Computed values

## HfO2 [Pca21], Sr on Hf's site, net spin 1 μB at charge +1 and 0 μB at charge 0
HISS + one-dimensional multiphonon theory with HSE06 coupling results
remark: the same atoms are lower as another defect; near or past the s-wave limit, so it only shows fast capture; such values missed their lab check badly, and real capture can be far faster
hole capture cross-section σp at 300 K via direct multiphonon emission, defect charge q = 0 before capture: 2.5e-14 cm²

## CdSe [P63mc], Ga on Cd's site at the I2 stacking fault on (0001), charge +1
PBEsol on rescaled r²SCAN geometries (VASP) results
remark: not checked against measurements; uncertain by about 0.01 eV from the potential step across the fault
dopant segregation energy at the site closest to the fault plane, taken from the side of the polar fault with the lower dopant energy, negative values meaning segregation is favored: 0.019 eV
minimum segregation energy over sites near the planar fault, for the side of the polar fault on which the defect has the lower energy, negative if bound to the fault: -0.004 eV

## gaseous MgMeCl, name: chloro(methyl)magnesium
binary-encounter-Bethe (BEB) theory on G0W0 levels//ωB97X-D3(BJ) results
remark: this method missed its lab check
maximum total electron ionization cross section σ_max: 9.85 Å²

## CaF2 (calcium fluoride) [Fm-3m], nearest-neighbor V_Ca–F_i pair, ground-state structure at each charge state q
DFT (r2SCAN) results
remark: not checked against measurements
minimum principal component of the elastic dipole tensor, charge state -1, Fermi level at the valence band maximum (positive for expansion): 5.4 eV
intermediate principal value of the elastic dipole tensor (positive = expansive) for charge state -1, Fermi level at the VBM: 9.0 eV
most positive principal value of the elastic dipole tensor for charge state -1, Fermi level pinned at the VBM (positive for an expansive defect): 9.0 eV

## short-circuited Pt/o-Hf0.5Zr0.5O2/Pt heterostructure (polar Pca2_1 phase, all layers (111)-oriented), 6 cation planes thick, ordered alloy, fcc Pt strained to fit the film, abrupt single-domain model, polarization counted from cubic fluorite, with W in place of all the outermost cations and 1 O added for each outermost cation at its top interface, at the top electrode
TASK on r²SCAN+rVV10 geometries results
remark: the same calculation in r2SCAN+rVV10 missed its lab check; an electrode reconstructed; sensitive to spin; includes any change in the interface's bonding
change in electron barrier height on polarisation reversal (pointing away from the electrode minus towards it): 0.41 eV

## adsorbate-free Rh(111) surface, ordered monolayer of the phosphonic acid C11H25O4P (R-PO(OH)2 → RPO3H* + ½ H2, R = 11-hydroxyundecyl)
r²SCAN+rVV10 on rev-vdW-DF2 geometries results
remark: this kind of calculation missed its lab check
surface coverage that minimizes the energy per molecule (out of 3.22, 4.02 and 4.6): 4.02 molecules/nm²

## Y-doped antipolar orthorhombic Pbca HfO2 with 12.5% Y on the cation sites and 3.12% charge-compensating O vacancies on the O sites, on a (001) polar-phase template at -2% epitaxial strain, in its own energetically favored orientation, one Hf28Y4O62 quasirandom configuration
DFT (r2SCAN) results
remark: not checked against measurements
energy relative to the polar o-phase (Pca2_1) film: -33.4 meV per formula unit

## magnesium aluminum oxide spinel, Ru_Mg
r²SCAN with HSE06 band edges results
remark: less sure for a partly filled d or f shell; the host's gap may be too narrow
(2+/1+) thermodynamic transition level above the valence band edge: 2.43 eV
(2+/1+) thermodynamic transition level below the conduction band edge: 4.75 eV
(1+/0) thermodynamic transition level above the valence band edge: 3.62 eV
donor ionization energy (1+/0): 3.57 eV
acceptor ionization energy (0/1−): 5.51 eV
(0/1−) thermodynamic transition level below the conduction band edge: 1.67 eV